First-principles data

r2SCAN gives a Zn atom (bonded to 4 O; to 3 O without the defect; 3.29 Å from the defect) at an O vacancy (charge +2; the missing O was bonded to 1 In and 2 Ga; nearest metals In at 2.5 Å, Ga at 2.6 Å, Ga at 2.8 Å, Zn at 3.3 Å and Zn at 3.3 Å) in amorphous InGaZnO4 of low density (4.75 g/cm³) (remark: not checked against measurements; a learned potential made the glass; without the cell's charged background, about 0.2 eV higher per unit of positive charge; with the core hole its sign may differ) an initial-state Zn 1s binding-energy shift (relative to its element's mean in the defect-free film) of 0.50 eV and an initial-state Zn 1s binding-energy shift (relative to the same atom without the defect) of -0.24 eV.

r2SCAN gives a Zn atom (neighbours O at 1.91, 2.02 and 2.03 Å; H at 1.67 Å; nearest metal Zn at 2.86 Å; 1.67 Å from the defect) at an O vacancy holding two H (charge 0; as two H on metals; the missing O was bonded to 1 Ga and 2 Zn; nearest metals Zn at 1.8 Å, Zn at 1.9 Å, Ga at 2.4 Å, Zn at 3.3 Å and Ga at 3.3 Å) in amorphous In-Ga-Zn oxide (In:Ga:Zn = 1:1:4) (remark: not checked against measurements; a learned potential made the glass; with the core hole its sign may differ) an initial-state Zn 1s binding-energy shift (relative to its element's mean in the defect-free film) of 0.69 eV and an initial-state Zn 1s binding-energy shift (relative to the same atom without the defect) of 0.88 eV.

r2SCAN predicts that a Zn atom (bonded to 5 O; 3.50 Å from the defect) at an O vacancy holding one H (charge -1; as H on metal; the missing O was bonded to 1 Ga and 2 Zn; nearest metals Ga at 1.5 Å, Zn at 1.7 Å, Zn at 1.8 Å, Zn at 2.7 Å and Ga at 3.3 Å) in amorphous phase of In-Ga-Zn-O with 1:3:6 cation stoichiometry (remark: not checked against measurements; a learned potential made the glass; metals trap two of the electrons, and in HSE06 such forms are almost never as stable as charge +1; without the cell's charged background, about 0.2 eV higher per unit of positive charge; with the core hole its sign may differ) has an initial-state Zn 1s binding-energy shift (relative to its element's mean in the defect-free film) of -0.25 eV and an initial-state Zn 1s binding-energy shift (relative to the same atom without the defect) of -0.35 eV.

r2SCAN predicts that a Zn atom (bonded to 3 O; 3.24 Å from the defect) at an O vacancy holding one H (charge -1; as H on metal; the missing O was bonded to 2 Ga and 1 Zn; nearest metals Ga at 1.6 Å, Zn at 2.0 Å, In at 3.0 Å, Zn at 3.2 Å and Zn at 3.4 Å) in amorphous phase of In-Ga-Zn-O with 1:1:2 cation stoichiometry (remark: not checked against measurements; a learned potential made the glass; it may ionize in a larger cell; metals trap two of the electrons, and in HSE06 such forms are almost never as stable as charge +1; includes a lasting rearrangement of the glass; without the cell's charged background, about 0.2 eV higher per unit of positive charge; with the core hole its sign may differ) has an initial-state Zn 1s binding-energy shift (relative to its element's mean in the defect-free film) of 0.80 eV and an initial-state Zn 1s binding-energy shift (relative to the same atom without the defect) of 0.00 eV.

r2SCAN gives a Zn atom (bonded to 4 O; 3.63 Å from the defect) at an O vacancy holding one H (charge +1; as H on metal; the missing O was bonded to 3 In and 1 Zn; nearest metals Zn at 2.0 Å, In at 2.1 Å, In at 2.2 Å, In at 2.7 Å and Zn at 2.8 Å) in amorphous In-Zn mixed oxide with a molar In-to-Zn ratio of 1:3 (remark: not checked against measurements; a learned potential made the glass; without the cell's charged background, about 0.2 eV higher per unit of positive charge; with the core hole its sign may differ) an initial-state Zn 1s binding-energy shift (relative to its element's mean in the defect-free film) of 0.05 eV and an initial-state Zn 1s binding-energy shift (relative to the same atom without the defect) of -0.09 eV.